Calculated properties

Al/Ir-terminated IrAl(110) with adsorbed CHNCH by optB88-vdW//rev-vdW-DF2 (remark: the same calculation in rev-vdW-DF2 missed its lab check) -> formation energy w.r.t. CH$_4$(g) + NH$_3$(g) + H$_2$(g) 2.98 eV
Cl_O in amorphous In-Ga-Zn-O (In:Ga:Zn = 1:4:1), Fermi energy at the conduction band edge, ½Cl$_2$ and ½O$_2$ reference states, O site formerly bound to Ga (1.82 Å), Zn (1.96 Å), In (2.08 Å) by DFT-HSE06 (remark: a learned potential made the glass; not checked against measurements; one site in one model; includes a lasting rearrangement of the glass) -> formation energy in charge state -1 3.08 eV